{"formula": "B1 Ca3 N3", "sg": "P4/mmm, no. 123", "case": "(110) facet, 7.6 Å film", "xc": "PBE", "electron affinity [eV]": 2.07}
{"formula": "rutile-type zinc fluoride", "case": "(001) facet, 4.8 Å film", "xc": "PBE", "electron affinity [eV]": 4.08}
{"formula": "ordered Hf0.5Ti0.5O2", "sg": "I-4m2, no. 119", "case": "(100) facet, 7.8 Å film", "xc": "PBEsol", "electron affinity [eV]": 3.80}
{"formula": "rutile titanium dioxide", "sg": "P4_2/mnm, no. 136", "case": "(001) facet, 7.3 Å film", "xc": "LDA", "electron affinity [eV]": 4.36, "experimental value": "TiO2 (rutile, P42/mnm): electron affinity = 4 eV (single crystal, vacuum-reduced n-type, derived using Au work function 4.9 eV, Au Schottky barrier height)"}
{"formula": "Ge2 N1 O1 P1", "sg": "Cc, no. 9", "case": "(010) facet, 12.4 Å film", "xc": "PBE", "electron affinity [eV]": 4.31}
{"formula": "AlN", "sg": "F-43m", "case": "(110) surface, 6.2 Å film", "xc": "BLYP", "electron affinity [eV]": 2.71, "experimental value": "AlN (phase not stated): electron affinity = 1.9 eV (clean surface, approximate)"}
{"formula": "Cd1 O3 P1", "case": "2D form", "xc": "HSE06", "electron affinity [eV]": 5.47}
{"formula": "Ca1 F2 I2 Sn1", "sg": "P4mm, no. 99", "case": "2D form, 2 layers", "xc": "HSE06@PBE", "remark": "doubtful", "electron affinity [eV]": 3.39}
{"formula": "α-lead(II) oxide", "case": "2D form, 1 layer", "xc": "PBE0@PBE", "electron affinity [eV]": 1.50}
{"formula": "monoclinic HfO2", "sg": "P21/c", "case": "(010) surface, 7.7 Å film", "xc": "PBEsol", "electron affinity [eV]": 1.76, "experimental value": "HfO2 (phase not stated): electron affinity = 2.5 eV"}
{"formula": "ordered Cd0.5Zn0.5Br2", "sg": "C2/m, no. 12", "case": "2D form, 1 layer", "xc": "PBE+D3(BJ)", "electron affinity [eV]": 3.72}
{"formula": "Sc4S3Se3", "case": "sheet", "xc": "PBE", "electron affinity [eV]": 4.99}
{"formula": "ScTeCl", "case": "Si substituting for Sc in a sheet, under +1% of biaxial strain in its plane, 14.3% Si", "xc": "HSE06", "remark": "doubtful", "electron affinity [eV]": 3.74}
{"formula": "InGaSe2", "case": "sheet", "xc": "HSE06", "remark": "doubtful", "electron affinity [eV]": 4.17}
{"formula": "KInTe2", "sg": "I4/mcm", "case": "(101) surface, 11.4 Å film", "xc": "HSE06@PBE", "electron affinity [eV]": 3.30}
{"formula": "antifluorite sodium selenide", "sg": "Fm-3m, no. 225", "case": "(110) facet, 9.7 Å film", "xc": "PBE", "electron affinity [eV]": 2.59}
{"formula": "ordered W0.5Mo0.5O3", "sg": "Amm2, no. 38", "case": "2D form, 1 layer", "xc": "rev-vdW-DF2", "remark": "doubtful", "electron affinity [eV]": 8.18}
{"formula": "B1 In1 P1 Sb1", "sg": "P3m1, no. 156", "case": "(11-20) facet, 7.8 Å film", "xc": "WC", "electron affinity [eV]": 3.85}
{"formula": "S1 Se5 Sn3", "case": "2D form", "xc": "PBE+D3(BJ)", "remark": "doubtful", "electron affinity [eV]": 5.10}
{"formula": "ordered Cd0.5Hg0.5S", "sg": "R3m, no. 160", "case": "(11-20) facet, 6.3 Å film", "xc": "PBE", "electron affinity [eV]": 4.47}
{"formula": "Al2PAs", "sg": "P3m1", "case": "(11-20) surface, 7.9 Å film", "xc": "PBEsol", "electron affinity [eV]": 3.93}
{"formula": "As1 Hg2 I1", "sg": "R3m, no. 160", "case": "(11-20) facet, 8.9 Å film", "xc": "LDA", "electron affinity [eV]": 4.20}
{"formula": "Ga4P2AsSb", "sg": "Cm", "case": "(010) surface, 6.0 Å film", "xc": "HSE06@PBE", "electron affinity [eV]": 4.68}
{"formula": "Al2 B1 In1 P4", "sg": "P3m1, no. 156", "case": "(11-20) facet, 5.6 Å film", "xc": "PBE0@PBE", "electron affinity [eV]": 4.16}
{"formula": "tin dioxide", "case": "(010) slab, about 12 Å thick", "xc": "PBEsol", "electron affinity [eV]": 6.43}
{"formula": "wolframite InTaO4", "sg": "P2/c", "case": "(001) surface, 10.4 Å film", "xc": "HSE06@PBE", "electron affinity [eV]": 3.49}
{"formula": "In3 P2 Sb1", "sg": "I-4m2, no. 119", "case": "(100) facet, 4.3 Å film", "xc": "PBEsol", "electron affinity [eV]": 3.73}
{"formula": "aluminum tantalate", "case": "(001) slab, about 10 Å thick, with Se for the outermost O", "xc": "HSEsol", "electron affinity [eV]": 4.70}
{"formula": "Bi1 Sb1 Sn1 Te4", "sg": "R3m, no. 160", "case": "2D form, 2 layers", "xc": "LDA", "remark": "doubtful", "electron affinity [eV]": 4.62}
{"formula": "monoclinic GaAlO3", "sg": "C2/m", "case": "(100) surface, 17.3 Å film", "xc": "HSE06@PBE", "electron affinity [eV]": 2.90}
{"formula": "Be1 S3 Se1 Zn3", "sg": "P3m1, no. 156", "case": "(11-20) facet, 9.4 Å film", "xc": "PBE+D3(BJ)", "electron affinity [eV]": 3.20}
{"formula": "S1 Se2 Zn3", "sg": "P6_3mc, no. 186", "case": "(10-10) facet, 3.4 Å film", "xc": "PBE", "electron affinity [eV]": 3.45}